Computed values

Within RPBE//rev-vdW-DF2, the bond-breaking step RhCl(PF3)2* → Rh(PF3)2* + Cl* on boron-precovered rhodium (211), 11.2 B nm⁻² (1.78 nm² of surface per periodic cell) (remark: the surface itself rearranges; only an estimate, as no saddle converged) is found to have a TS energy vs. gas-phase reactant of -2.00 eV.
Within LC-ωPBE-D3(BJ)/SMD//B3LYP-D4, the aqueous cleavage of the Al-N bond of AlF2(H2O)-NHAl(OH)2(H2O) (a cluster model of AlN) by H2O2 (keeping its O-O bond) (with 3 extra explicit water molecules and 1 M etchant, route where the new group first attaches to the metal) (remark: this method missed its lab check; the change with temperature is unreliable; the metal has fewer neighbors than in many solids, so may react far more easily than its film; the metal may hold too few waters; ωB97M-V's barriers on metals are below measured ones; forms with a further bridge, which can be much lower, were left out) is found to have a log10 of the reaction rate per bond in 1/s from the Eyring equation at 80 °C with 1 M etchant of 3.4.
Within DD-PBE0 on HSE06 geometries, the B–Sc complex (BAl–ScAl) in AlN (charge -1, spin 1/2, about C1 symmetry, nucleus: Sc with 5 N at 2.08 to 2.86 Å, part of the defect and with the most spin) is found to have an atomic spin population (Voronoi partitioning) of 0.342 electrons.
An O atom (bonded to 3 Hf at 1.97 to 2.20 Å; 2.1 Å from the defect's centre; 3.3 Å into the amorphous HfO2 from the interface) at an O vacancy (charge 0; 4.2 Å into the amorphous HfO2 from the interface) in a stack of a-HfO2 on monolayer WS2 was studied in r2SCAN ΔSCF on HSE06+D3(BJ) geometries (remark: atoms' shifts narrowly missed their lab check; one small model of the interface), where its O 1s BE shift (reference: mean peak position inside the amorphous HfO2, defect absent) equals 0.18 eV.
the gas-phase dissociative electron attachment e⁻ + Te(NH2)(NEt2) → Te(NH2) + NEt2⁻ was studied in PBE0-D3(BJ)//ωB97X-D3(BJ) (remark: not checked against measurements), where its Eth (thermochemical, 0 K) equals 1.15 eV.
Ru incorporated on the Ti sublattice (RuTi) in rutile TiO2 (total magnetic moment 2 μB for q = 0 and 1 μB for q = -1) was studied in r2SCAN + one-dimensional multiphonon theory with HSE06 coupling (remark: depends on the cell's size; from an extrapolated curve; such values missed their lab check badly, and real capture can be far faster), where its direct multiphonon-emission cross section for conduction-band electron capture at 300 K, q = 0 equals 2.5e-16 cm².
Bi on Hf's site in HfSiO4 (space group I41/amd) (charge +1, atom: Bi with 8 O at 2.14 to 2.28 Å, part of the defect) was studied in HSE06 ΔSCF on r2SCAN geometries (remark: such values missed their lab check, which had only other elements; the frozen core may make Bi's shifts too large), where its ΔEB(Bi 4f) relative to Bi_Hf (q = -1) equals 2.45 eV.
CH2C(CH2)NC adsorbed on Ni-terminated δ-Ni2Si(100) (axes b < a < c) precovered with 7.6 Si per nm² (1.05 nm² cell) was studied in rev-vdW-DF2, where its smallest bond length between C of the adsorbate and Si of the surface equals 1.86 Å, its smallest bond length between C of the adsorbate and Ni of the surface equals 1.89 Å, its length of the longest C-N bond within the adsorbed species equals 1.34 Å, its max. C-C bond length (adsorbate) equals 1.47 Å and its length of the longest C-H bond within the adsorbed species equals 1.10 Å.
Within r2SCAN ΔSCF on r2SCAN+rVV10 geometries, an O atom (in CHO2; bonded to C, and to Hf of the surface) of reacted HCOOH (split into CHO2 (on Hf) and H (on O)) on HfO2(001) (monoclinic, hydroxylated, bridging OH at 7.6 nm⁻²) (adsorbed at an areal density of 0.95/nm²) (remark: its lab check passed, but had no case like this; other products may be lower) is found to have an O 1s binding energy (referenced to the vacuum level of the adsorbate-free surface, calibrated to one measured line) of 537.07 eV, an O 1s CLS relative to the substrate component of 1.77 eV, an initial-state contribution to the O 1s core-level shift relative to the substrate peak of 0.54 eV and a final-state term of ΔEB(O 1s) relative to the substrate peak of 1.23 eV.
Within HSE06 on r2SCAN+rVV10 geometries, Sb2Te3 (space group R-3m) (tetradymite structure, stretched along [2-1-10] under uniaxial stress) (remark: the same calculation in r2SCAN+rVV10 missed its lab check; a rough estimate, from a coarse k-mesh; in r2SCAN+rVV10 an instability sets in before the peak) is found to have a theoretical tensile strength evaluated at the r2SCAN+rVV10 peak strain of 7.71 GPa.
Within r2SCAN ΔSCF on r2SCAN+rVV10 geometries, a surface In atom (bonded to 5 O; 3.8 Å below the adsorbate-free surface's top heavy atom) beside the adsorbed product of the step O-H* + O-AlCl2* → (O)2AlCl* + HCl (earlier: AlCl3 monomer binds at O-H and loses Cl as HCl) on amorphous InGaZnO4 with 6.9 OH per nm² (coverage 0.86 per nm²) (remark: its lab check passed, but had no case like this; one small patch, and a learned potential made the glass; the surface is metastable, as it has a lower form; the product may have lower forms) is found to have an In 3d5/2 CLS relative to the substrate component of 0.22 eV, an initial-state contribution to the In 3d5/2 core-level shift relative to the substrate peak of 0.19 eV and a final-state term of ΔEB(In 3d5/2) relative to the substrate peak of 0.03 eV.
Vacancy-assisted Ga migration in RuAl (space group Pm-3m) (occupying the Al lattice site, associated with a missing Al atom) was studied in optB86b-vdW on r2SCAN geometries (remark: not checked against measurements; a structure wasn't relaxed in its final electronic state; an upper bound; activation energies built on it missed their lab check), where its barrier to long-range 3D migration equals 3.03 eV and its energy of the highest solute–vacancy exchange transition state above the lowest-energy solute–vacancy pair equals 2.76 eV.